[HSE06] Ag16 Ca6 N1 (space group Im-3m), Zr_Ca defect, substituted fraction x = 1/12: ΔE_sub = 0.76 eV
[r2SCAN+D3(BJ)] niobium diselenide (NbSe2) (space group P63/mmc), Sc_Nb defect (site 2 of 2), substituted fraction x = 1/12: ΔE_sub = -0.81 eV
[PET-MAD-S 1.6 (machine-learned potential)] N8 Sc6 Sn1 Zn1 (space group P-42m), Hf_Sc defect (site 2 of 3), substituted fraction x = 1/12: ΔE_sub = -0.24 eV
[r²SCAN] A15 V3Au (space group Pm-3n), Co_Au defect, substituted fraction x = 1/8: ΔE_sub = -0.24 eV
[PET-OMAD-S (machine-learned potential)] ScZrIn (space group P63/mmc), Zn substituting for In, 1 in 12: ΔE_sub = 0.64 eV
[PBEsol] TaNb3W3Mo (space group R3m), Hf substituting for Ta, 1 in 4: ΔE_sub = 0.50 eV
[PET-OMAD-S (machine-learned potential)] Al1 Sc6 Sn1 (space group P4/mmm), Sb_Sn defect, substituted fraction x = 1/4: ΔE_sub = -0.21 eV
[PBEsol] kesterite Cu2ZnSnSe4 (space group I-4), I substituting for Se, 1 in 20 (remark: doubtful): ΔE_sub = 0.49 eV
[PET-OMAD-S (machine-learned potential)] Ba2Au3CuAs4 (space group C222), Li substituting for Au (5-fold site), 1 in 9: ΔE_sub = -0.50 eV
[HSE06] Ag2 Al1 Ca5 (space group Fmmm), Si_Al defect, substituted fraction x = 1/4: ΔE_sub = -0.32 eV
[PBEsol] Na2GeSe3 (space group P21/c), P substituting for Se (site 2 of 3), 1 in 12: ΔE_sub = 2.28 eV
[rVV10] Nb2 Pt3 S8 Se2 (space group P-3m1), Bi_Se defect, substituted fraction x = 1/6: ΔE_sub = 0.64 eV
[HSE06] Cu1 Li5 O4 (space group C2/m), Ag_Cu defect, substituted fraction x = 1/7: ΔE_sub = 1.36 eV
[SOGGA] Ga5 In2 P3 Sb4 (space group P1), Zn_Ga defect (site 3 of 5), substituted fraction x = 1/15 (remark: doubtful: it includes the strain energy of another functional's geometry): ΔE_sub = 0.41 eV
[PBEsol] Mg1 O3 Zn2 (space group P3m1), Ag_Zn defect (site 4 of 4), substituted fraction x = 1/16: ΔE_sub = 3.95 eV
[PBEsol] Mg2 O1 Sc6 (space group Fm-3m), Ni_Mg defect, substituted fraction x = 1/8: ΔE_sub = 0.11 eV
[LDA] Al4 Cu4 La3 (space group I-42m), Ni_Cu defect, substituted fraction x = 1/12 (remark: doubtful: it includes the strain energy of another functional's geometry): ΔE_sub = -0.11 eV
[PBEsol] LaY2Pd9 (space group P4/mmm), Ni substituting for Pd (site 2 of 4), 1 in 18: ΔE_sub = 1.02 eV
[HSE06] Co3 Fe1 Ga2 (space group P4/mmm), Mn_Fe defect, substituted fraction x = 1/4 (remark: doubtful: it includes the strain energy of another functional's geometry): ΔE_sub = -0.13 eV
[MACE-MPA-0 (machine-learned potential)] Nb8AsP7 (space group Amm2), C substituting for P (site 3 of 5), 1 in 14: ΔE_sub = 2.43 eV
[PBEsol] O1 Se2 V1 Y1 (space group C2/m), Ba_Y defect, substituted fraction x = 1/6: ΔE_sub = 1.23 eV
[SOGGA] Rh1 Ti2 (space group I4/mmm, tetragonal), potassium replacing titanium, 1 in 18: ΔE_sub = 5.83 eV
[r2SCAN+D3(BJ)] Se6 Sn2 Zr1 (space group P-3m1), Cl_Se defect (site 3 of 3), substituted fraction x = 1/24: ΔE_sub = -0.66 eV
[LDA] V5CAs3 (space group P63/mcm), Mo substituting for V (8-fold site), 1 in 20 (remark: doubtful: it includes the strain energy of another functional's geometry): ΔE_sub = 1.00 eV